LDA on r²SCAN+rVV10 geometries gives a free-standing Hf0.5Zr0.5O2 slab (parent phase: polar orthorhombic Pca21, orientation: (100), cation layers: 6) (c-axis polar, Hf and Zr planes alternating, (1×2) cell, no adsorbates, 2 Lu substituted for Hf and 1 O vacancy in each 51 Å² cell, dopants in the first cation layer at the face of lower vacuum level before doping) (remark: not checked against measurements; the doped film is only metastable) a Lu substitution energy, bixbyite-structure Lu2O3 consumed and monoclinic HfO2 produced of 0.020 eV per Lu and a vacuum-level shift on doping at the face where the level was initially higher minus that at the face where it was initially lower of 0.64 eV.